amorphous HfO2 with 6.7 OH per nm², reaction C4H11O3Si* + H2O → Si(nBu)(OH)3 + OH* at a full inhibitor layer of butyltrihydroxysilane (bound by Si(nBu)(OH)3 + OH* → SiC4H11O3* + H2O; 4.2 per nm²), 1.19 nm² cell
functional: r²SCAN+rVV10
remark: one patch of a glass that a learned potential made; the reference surface relaxed to a lower form
length of the new O-Hf bond in the product: 1.94 Å